rev-vdW-DF2 gives the reaction CH3C(CH2)O* → CH3C(CH)O* + H* on Cu(111) (remark: this method missed its lab check) a transition-state energy relative to the adsorbed reactant of 1.10 eV.
r2SCAN meta-GGA predicts that the [1-10] symmetric tilt boundary Σ17(223) in Ag (fcc) (remark: not checked against measurements; a lower structure may exist) has a work of separation relative to the crystal's relaxed free surfaces of 1.61 J/m².
optB88-vdW//r²SCAN+rVV10 gives the reaction [C4H7O]* + Ru(dmbd)(CO)3 → [C4H7O]Ru(dmbd)(CO)2* + CO (Ru(dmbd)(CO)3 = tricarbonyl(2,3-dimethylbutadiene)ruthenium) at a full inhibitor layer of butanal (bound by butanal → C4H7O* + ½ H2; 3.8 per nm²) on clean ruthenium (0001) surface (in-plane cell area 1.57 nm²) (remark: not checked against measurements; a spectator ligand has slipped on or left its metal) a ΔE, separated reactants → separated products of 2.07 eV.
PBEsol on r²SCAN+rVV10 geometries predicts that rutile-type TiO2 with 1 Te substituted for Ti per 8 formula units (stress-free, space group Cm, the ideal rutile cell's axes a ≤ b) (remark: not checked against measurements) has an average titanium Born charge along a of 6.03 e, an average Born effective charge of Ti along the b axis of 6.03 e, an average Born effective charge of Ti along the c axis of 7.75 e, an average tellurium Born charge along a of 6.13 e, an average Born effective charge of Te along the b axis of 6.13 e and an average Born effective charge of Te along the c axis of 7.98 e.
r2SCAN meta-GGA predicts that the 11 non-hydroxyl O atoms (those within 4 Å of the defect) at interstitial H (charge -1; as a hydroxyl; nearest metals Ga at 2.4 Å, In at 2.5 Å, Zn at 2.5 Å, In at 2.8 Å and In at 2.8 Å) in amorphous InGaZnO4 (cooled at 270 K/ps) (remark: not checked against measurements; a learned potential made the glass; metals trap two of the electrons, and in HSE06 such forms are almost never as stable as charge +1; includes a lasting rearrangement of the glass; without the cell's charged background, about 0.2 eV higher per unit of positive charge) has a mean initial-state O 1s core-level shift (CLS) in binding energy vs. the same atoms without the defect of -0.22 eV.
HSE06 on r²SCAN geometries predicts that Co diffusion via vacancies in NbN (P-6m2) (Nb-site substitutional–vacancy pair, vacancy also on the Nb site) (remark: not checked against measurements; a hybrid on so coarse a k-mesh is unreliable in a metal; activation energies built on it missed their lab check) has an E_m in the (001) plane of 2.14 eV.
DFT-LDA gives Sr3Ti2O7 in the Ruddlesden-Popper structure with aluminum and niobium dopants on titanium sites (1 Al and 1 Nb in 2 formula units) (lowest arrangement found, stress-free, space group Amm2, the ideal Ruddlesden-Popper cell's axes a ≤ b, single domain at 0 K and fixed strain) (remark: the same calculation in r2SCAN+rVV10 missed its lab check) a relative permittivity ε_r in the b direction from the D–E chord between ±1 MV/cm of 52.6, an induced dipole moment per unit volume along b in a 1 MV/cm field of 4.57 μC cm⁻² and a W_st (1 MV/cm, E ∥ b) of 2.23 J/cm³.
r²SCAN+rVV10 predicts that a C atom (bonded to 3 H and C; the higher in binding energy of 2 such; one of 6 alike) of gaseous (tert-butylimido)tris(diethylamido)niobium (Nb(NtBu)(NEt2)3) (free molecule) has a carbon–hydrogen bond length of 1.09 Å and an internuclear distance of the carbon-carbon bond of 1.53 Å.
r²SCAN+rVV10 gives HexSH adsorbed on amorphous SiO2 with 4.1 F per nm² (intact molecule, surface coverage 0.69 nm^-2) (remark: one small patch, and a learned potential made the glass; the surface is metastable, as it has a lower form) an E_def(surface) of 0.03 eV, an energy cost of distorting the adsorbate from its free geometry to its adsorbed geometry of 0.02 eV, an interaction energy between the distorted adsorbate and distorted surface of -0.69 eV and a nonlocal dispersion contribution to the adsorption energy of -0.50 eV.
PBEsol on r²SCAN geometries gives the twinned slab bounded by two (111) twin boundaries three interplanar spacings apart in Si (Fd-3m) (both boundaries taken together) (remark: not checked against measurements) a planar fault energy of 15.2 mJ/m².
ωB97X-D3(BJ) predicts that gaseous Si(OCH2)(OCH3)2(CH2CH2CH3) has a permanent dipole moment of 1.43 D.
HSE06 (partly with r²SCAN force constants) + T-matrix and Boltzmann transport predicts that an Ir dopant on an Al site (IrAl) in alpha-Al2O3 (defect charge q = 0, orientation-averaged) (remark: the same calculation in r2SCAN missed its lab check) has a defect concentration at which κ_latt(300 K) is 10% below its defect-free value of 1.5e+19 cm⁻³ and a defect concentration at which κ_latt(300 K) is 50% below its defect-free value of 2.6e+20 cm⁻³.
ωB97M-V//r²SCAN+rVV10 predicts that Si2H6 on non-crystalline Si3N4 with surface densities of 4.3 NH2 and 4.3 NH per nm² (intact molecule, surface coverage 0.86 nm^-2) (remark: not checked against measurements; one small patch, and a learned potential made the glass; the surface is metastable, as it has a lower form) has an E_ad (negative values indicate attraction to the surface) of -0.58 eV.
r²SCAN+rVV10//rev-vdW-DF2 gives surface decomposition of AlHBr* to AlH* + Br* on the Al termination of Al3Ti(110) (remark: this method puts whole depositions too far uphill) a reaction energy E_rxn, non-interacting separate adsorbates of 0.29 eV.
a collision-limit estimate on PBE0-D3(BJ) predicts that the gas-phase reaction Se(NMe2) → Se + NMe2 (remark: not checked against measurements) has a log₁₀ of the upper-bound high-pressure-limit rate coefficient in s⁻¹ at 200 °C of -10.4, a log₁₀ of the upper-bound high-pressure-limit rate coefficient in s⁻¹ at 300 °C of -5.7 and a log₁₀ of the upper-bound high-pressure-limit rate coefficient in s⁻¹ at 400 °C of -2.4.
B3LYP-D4/C-PCM with no outer waters gives aqueous-phase [Co(C4H5NO4)(H2O)3] (octahedral, quartet, ligand bound by 1 amine N and 2 carboxyl O; ligand, in any protonation state: iminodiacetate) a Co–O coordination distance for the bound carboxyl group of 2.066 Å, a Co-N(amino) bond length of 2.159 Å, a shortest Co–O(water) distance of 2.144 Å and a longest Co–OH2 bond length of 2.170 Å.
RPBE gives the Si adatom on Si-terminated fluorite NiSi2(111) (bulk-truncated surface, most stable termination) (remark: not checked against measurements; which defect holds an off-stoichiometry is unsure; this ideal face wouldn't be stable in equilibrium) an effective energy of formation at 300 °C with respect to the bulk stoichiometric crystal of -0.26 eV.
HSE06 hybrid DFT predicts that Co on Hf's site in HfZrO4 (Pc) (net spin 5 μB at charge 0 and 4 μB at charge -1) (remark: the same atoms are lower as another defect; a real capture probably passes through an excited state; the host also self-traps holes; such barriers missed their lab check, and real ones can be far lower) has a classical hole-capture energy barrier from the crossing of the configuration-coordinate curves, initial charge -1 of 0.00 eV and a hole capture barrier from Marcus theory (initial charge state -1) of 0.00 eV.
r²SCAN+rVV10 predicts that the reaction Si-CH3 + HF → Si-F + CH4 of one molecule with one Si-CH3 bond in organosilicate glass (SiCOH) with one methyl group to three Si (modelled as Si30C10O55H30) (at one 1.84 Å bond picked for a low transition state, with the attacked Si bonded to 3 O and 1 C, and the leaving C to 3 H and 1 Si at angles of 110°, 111° and 112° to the bond, in the product) (remark: the glass is a bond-switching model) has a distance between the attacked Si and the F of the molecule of 1.59 Å.
transition-state theory on rev-vdW-DF2//r²SCAN+rVV10 gives the reaction C2H5O* + H2O → EtOH + OH* at a full inhibitor layer of ethanol (bound by EtOH → C2H5O* + ½ H2; 6.7 per nm²) on clean TiN(100) surface (in-plane cell area 1.78 nm², pressure of the gas 10 Pa) (remark: r2SCAN+rVV10 missed its lab check on layers' densities and losses; the reference surface relaxed to a lower form) an Arrhenius E_a of the reaction from the adsorbed state at 250 °C of 0.11 eV, a decadic logarithm of the rate coefficient in s⁻¹ for reaction out of the adsorbed state at 250 °C of 11.9, an Arrhenius activation energy of the gaseous product's desorption step, 250 °C of 1.10 eV, a log10 k_des (k_des in s⁻¹) for the gaseous product at 250 °C of 7.5 and a log10 of the reactive sticking coefficient at 250 °C of -3.1.
r²SCAN+rVV10 gives h-BN-like Al0.67Sc0.33N with 6.25% Ge and 2.08% compensating vacancies on the cation sublattice, constrained to be planar (fully relaxed Al28Sc16Ge3N48 supercell, one special quasi-random structure) a mean Al charge state from Bader partitioning, positive for electron loss of 2.51 e, a mean Sc charge state from Bader partitioning, positive for electron loss of 1.88 e, a mean Ge charge state from Bader partitioning, positive for electron loss of 2.06 e and a mean N charge state from Bader partitioning, positive for electron loss of -2.22 e.
transition-state theory with Eckart tunneling on ωB97M-V//ωB97X-D3(BJ) (ωB97X-V for some structures) predicts that the ligand-exchange pathway from MoF6 + AlCl3 to MoClF5 + AlCl2F in the gas phase (remark: not checked against measurements; overstated, as the saddle lies below the reactants) has a log10 of the high-pressure-limit rate constant (cm³ molecule⁻¹ s⁻¹) at 100 °C of -14.5, a log10 of the high-pressure-limit rate constant (cm³ molecule⁻¹ s⁻¹) at 200 °C of -14.4, a log10 of the high-pressure-limit rate constant (cm³ molecule⁻¹ s⁻¹) at 300 °C of -14.4 and a log10 of the high-pressure-limit rate constant (cm³ molecule⁻¹ s⁻¹) at 400 °C of -14.3.
ωB97M-V//PBE0-D3(BJ) gives the gas-phase reaction BiHMe2 → BiMe2 + H (remark: not checked against measurements) a bond strength as the dissociation enthalpy at T = 298 K of 245.5 kJ mol⁻¹, a ΔG_rxn at 298 K and 1 bar of 212 kJ mol⁻¹, a ΔG_rxn at 500 K and 1 bar of 190 kJ mol⁻¹ and a ΔG_rxn at 700 K and 1 bar of 166 kJ mol⁻¹.
r2SCAN meta-GGA predicts that an O atom (bonded to 4 Ga; 3.84 Å from the defect) at interstitial H (charge +1; as a hydroxyl; nearest metals Ga at 2.2 Å, Ga at 2.3 Å, Ga at 2.6 Å, Ga at 2.9 Å and Ga at 2.9 Å) in a-Ga2O3 (remark: such values missed their lab check; a learned potential made the glass; includes a lasting rearrangement of the glass) has a ¹⁷O QCC (C_Q) of -3.05 MHz and an asymmetry parameter η of the electric field gradient tensor of 0.29.